Calculated properties

## a-In-Zn-O (cation ratio In:Zn = 1:5), O atom (bonded to 4 Zn at 1.96 to 2.12 Å), defect-free quenched configuration #6
r2SCAN with semicore states results
remark: such values missed their lab check; a learned potential made the glass
quadrupole coupling C_Q of ¹⁷O: 3.66 MHz

## a-Ga-Zn-O (cation ratio Ga:Zn = 5:1), O atom (bonded to 2 Ga and 1 Zn; 1.94 Å from the defect) at interstitial H (charge -1; as a hydroxyl; nearest metals Ga at 2.5 Å, Zn at 2.5 Å, Ga at 2.6 Å, Ga at 2.7 Å and Ga at 2.9 Å)
LAK on r2SCAN geometries results
remark: such values missed their lab check; a learned potential made the glass; metals trap two of the electrons
quadrupole coupling C_Q of ¹⁷O: 4.75 MHz

## a-InGaZnO (In:Ga:Zn = 3:2:1), O atom (bonded to 4 In; 3.22 Å from the defect) at an O vacancy holding one H (charge -1; as H on metal; the missing O was bonded to 2 In, 1 Ga and 1 Zn; nearest metals Ga at 2.1 Å, In at 2.1 Å, Zn at 2.5 Å, In at 2.5 Å and In at 3.6 Å)
LAK on r2SCAN geometries results
remark: such values missed their lab check; a learned potential made the glass; metals trap two of the electrons, and in HSE06 such forms are almost never as stable as charge +1; includes a lasting rearrangement of the glass
quadrupole coupling C_Q of ¹⁷O: 2.22 MHz

## amorphous In2O3 (a-In2O3), O atom (bonded to 4 In at 2.16 to 2.36 Å), defect-free quenched configuration #6
LAK on r2SCAN geometries results
remark: such values missed their lab check; a learned potential made the glass
quadrupole coupling C_Q of ¹⁷O: -2.61 MHz

## a-Ga-Zn-O (cation ratio Ga:Zn = 2:1), O atom (bonded to 2 Ga and 1 Zn; 2.91 Å from the defect) at interstitial H (charge +1; as a hydroxyl; nearest metals Ga at 2.2 Å, Ga at 2.4 Å, Ga at 2.6 Å, Ga at 3.1 Å and Zn at 3.3 Å)
HSE06 on r2SCAN geometries results
remark: such values missed their lab check; a learned potential made the glass
quadrupole coupling C_Q of ¹⁷O: 6.00 MHz

## a-In-Ga-O (cation ratio In:Ga = 3:1), O atom (bonded to 2 In and 1 Ga; 3.39 Å from the defect) at interstitial H (charge -1; as a hydroxyl; nearest metals In at 2.6 Å, In at 2.6 Å, In at 3.0 Å, In at 3.0 Å and Ga at 3.2 Å)
HSE06 on r2SCAN geometries results
remark: such values missed their lab check; a learned potential made the glass; it may ionize in a larger cell; metals trap two of the electrons, and in HSE06 such forms are almost never as stable as charge +1; includes a lasting rearrangement of the glass
quadrupole coupling C_Q of ¹⁷O: 5.97 MHz

## amorphous In-Ga-Zn oxide (In:Ga:Zn = 1:1:2), O atom (bonded to 2 In, 1 Ga and 1 Zn; 3.03 Å from the defect) at an O vacancy holding two H (charge +2; as one H on metal and a hydroxyl; the missing O was bonded to 1 In, 1 Ga and 2 Zn; nearest metals Zn at 2.0 Å, Zn at 2.0 Å, In at 2.2 Å, Ga at 2.4 Å and Zn at 3.4 Å)
LAK on r2SCAN geometries results
remark: such values missed their lab check; a learned potential made the glass; the sign means little, as η is near 1
quadrupole coupling C_Q of ¹⁷O: -2.37 MHz

## a-InGaZnO (In:Ga:Zn = 5:1:3), O atom (bonded to 1 Ga and 3 Zn at 1.87 to 2.11 Å), defect-free quenched configuration #5
LAK on r2SCAN geometries results
remark: such values missed their lab check; a learned potential made the glass; the sign means little, as η is near 1
quadrupole coupling C_Q of ¹⁷O: -2.68 MHz

## amorphous Ga2O3 (a-Ga2O3), O atom (bonded to 3 Ga at 1.83 to 2.01 Å) (the lower in coupling of 2 such), defect-free quenched configuration #8
LAK on r2SCAN geometries results
remark: such values missed their lab check; a learned potential made the glass
quadrupole coupling C_Q of ¹⁷O: 4.36 MHz

## amorphous In-Zn oxide (In:Zn = 1:3), O atom (bonded to 1 In and 2 Zn; 3.19 Å from the defect) at an O vacancy (charge 0; the missing O was bonded to 1 In and 3 Zn; nearest metals Zn at 1.8 Å, Zn at 1.9 Å, In at 2.2 Å, Zn at 2.8 Å and Zn at 3.4 Å)
HSE06 on r2SCAN geometries results
remark: such values missed their lab check; a learned potential made the glass
quadrupole coupling C_Q of ¹⁷O: 4.34 MHz

## amorphous In-Ga-Zn oxide (In:Ga:Zn = 2:1:1), O atom (bonded to 1 In and 2 Ga; 3.99 Å from the defect) at an O vacancy (charge +2; the missing O was bonded to 1 In, 2 Ga and 1 Zn; nearest metals In at 1.9 Å, Ga at 2.2 Å, Zn at 2.2 Å, Ga at 2.3 Å and Zn at 2.9 Å)
LAK on r2SCAN geometries results
remark: such values missed their lab check; a learned potential made the glass
quadrupole coupling C_Q of ¹⁷O: 6.55 MHz

## non-crystalline InGaZnO4 formed by cooling at 270 kelvin per picosecond, O atom (bonded to 2 Ga and 1 Zn; 3.03 Å from the defect) at interstitial H (charge -1; as a hydroxyl; nearest metals Zn at 2.3 Å, Zn at 2.4 Å, In at 3.0 Å, Ga at 3.0 Å and In at 3.0 Å)
LAK on r2SCAN geometries results
remark: such values missed their lab check; a learned potential made the glass; metals trap two of the electrons, and in HSE06 such forms are almost never as stable as charge +1
quadrupole coupling C_Q of ¹⁷O: 4.43 MHz

## a-Ga-Zn-O (cation ratio Ga:Zn = 1:1), O atom (neighbours Ga at 1.83 Å (which has 4 O), Zn at 1.95 Å (4 O), Zn at 1.96 Å (4 O); 3.17 Å from the defect) at an O vacancy holding one H (charge -1; as H on metal; the missing O was bonded to 2 Ga and 1 Zn; nearest metals Ga at 1.8 Å, Ga at 1.8 Å, Zn at 2.4 Å, Zn at 3.0 Å and Zn at 3.3 Å)
r²SCAN results
remark: such values missed their lab check; a learned potential made the glass; metals trap two of the electrons; the sign means little, as η is near 1
quadrupole coupling C_Q of ¹⁷O: -2.35 MHz
field-gradient asymmetry η: 0.93

## a-In-Ga-O (cation ratio In:Ga = 1:5), O atom (bonded to 1 In and 3 Ga at 1.87 to 2.28 Å), defect-free quenched configuration #7
r2SCAN with semicore states results
remark: such values missed their lab check; a learned potential made the glass
quadrupole coupling C_Q of ¹⁷O: -4.00 MHz

## a-InGaZnO (In:Ga:Zn = 2:1:3), O atom (bonded to 2 In and 1 Ga; 2.73 Å from the defect) at an O vacancy (charge +2; the missing O was bonded to 3 In and 1 Ga; nearest metals In at 2.2 Å, In at 2.3 Å, In at 2.5 Å, Ga at 2.6 Å and Ga at 3.1 Å)
HSE06 on r2SCAN geometries results
remark: such values missed their lab check; a learned potential made the glass
quadrupole coupling C_Q of ¹⁷O: 5.11 MHz

## a-InGaZnO (In:Ga:Zn = 2:1:2), O atom (bonded to 3 In; 2.59 Å from the defect) at an O vacancy holding two H (charge 0; as two H on metals; the missing O was bonded to 3 In and 1 Zn; nearest metals In at 2.0 Å, Zn at 2.1 Å, In at 2.2 Å, In at 2.3 Å and Zn at 3.6 Å)
r²SCAN results
remark: such values missed their lab check; a learned potential made the glass
quadrupole coupling C_Q of ¹⁷O: 4.18 MHz
field-gradient asymmetry η: 0.15